Computed values

Q: What does DFT-r2SCAN give for S substituting for As in CrAs2 in Pnn2 (1 in 24)?
A: The cell length a is 5.368 Å, the cell length b is 6.337 Å, the unit-cell edge length c is 3.129 Å, the ⟨d⟩ from the doped site to its 4 NNs is 2.415 Å and the relative variation of the volume per atom is -0.052 %.

Q: What does DFT-r2SCAN give for a Sb_Pt center in fluorite-type PtIn2 (1 in 8)?
A: The cell length a is 6.490 Å, the ⟨d⟩ from the doped site to its 8 NNs is 3.042 Å and the relative variation of the volume per atom is 3.724 %.

Q: What does DFT-PBEsol give for a Pt_Ni center (next to 4 Mn and 8 Ni) in MnFe2Pd4Ni5 in P4/mmm, tetragonal (20% Pt)?
A: The cell length a is 3.712 Å, the unit-cell edge length c is 11.03 Å, the ⟨d⟩ from the doped site to its 12 NNs is 2.599 Å and the relative variation of the volume per atom is 3.377 %.

Task: estimate the DFT-r2SCAN result for Cu substituting for Ru in RuNi3Al4 in Cmmm (1 in 4).
Answer: cell length a 5.763 Å, cell length b 8.221 Å, unit-cell edge length c 4.097 Å, ⟨d⟩ from the doped site to its 14 NNs 2.669 Å and relative variation of the volume per atom -0.382 %

Task: estimate the DFT-r2SCAN result for ordered Mg0.125Zn0.875O in Cm, monoclinic.
Answer: cell length a 21.54 Å, cell length b 3.243 Å and unit-cell edge length c 5.605 Å

Task: estimate the DFT-r2SCAN result for a La_Ba center (12-fold site) in Ba3Mg2Cu2Sb4 in P-3m1, trigonal (1 in 12).
Answer: cell length a 4.671 Å, unit-cell edge length c 17.61 Å, ⟨d⟩ from the doped site to its 12 NNs 3.480 Å and relative variation of the volume per atom -1.259 %

Task: estimate the DFT-r2SCAN result for a P_Te center in Y4C2Te in P21/m, monoclinic (1 in 4).
Answer: cell length a 3.812 Å, cell length b 12.67 Å, unit-cell edge length c 6.436 Å, ⟨d⟩ from the doped site to its 8 NNs 3.068 Å and relative variation of the volume per atom -2.021 %

Task: estimate the DFT-r2SCAN result for a vanadium atom occupying a Sn lattice site in ZnSnSb2 in I-42d, tetragonal (10% V).
Answer: cell length a 6.295 Å, unit-cell edge length c 12.59 Å, ⟨d⟩ from the doped site to its 4 NNs 2.684 Å and relative variation of the volume per atom -1.128 %

Q: What does DFT-r2SCAN give for S substituting for N (site 1 of 2) in Y5TiN6 in C2/m (1 in 18)?
A: The cell length a is 5.905 Å, the cell length b is 10.24 Å, the unit-cell edge length c is 5.908 Å, the ⟨d⟩ from the doped site to its 6 NNs is 2.585 Å and the relative variation of the volume per atom is 3.199 %.

Q: What does DFT-PBEsol give for an Y_Pb center in α-PbO2 in Pbcn, orthorhombic (1 in 8)?
A: The cell length a is 5.150 Å, the cell length b is 5.852 Å, the unit-cell edge length c is 5.481 Å, the ⟨d⟩ from the doped site to its 6 NNs is 2.258 Å and the relative variation of the volume per atom is 0.296 %.

Q: What does DFT-HSE06 give for Ga substituting for Al in MgAl2Se4 in P-42m (1 in 8)?
A: The cell length a is 5.463 Å, the unit-cell edge length c is 5.954 Å, the ⟨d⟩ from the doped site to its 4 NNs is 2.434 Å and the relative variation of the volume per atom is 0.104 %.

Q: What does DFT-r2SCAN give for a Zr_Ag center in chalcopyrite AgInS2 (1 in 10)?
A: The cell length a is 5.898 Å, the unit-cell edge length c is 11.50 Å, the ⟨d⟩ from the doped site to its 4 NNs is 2.533 Å and the relative variation of the volume per atom is 1.553 %.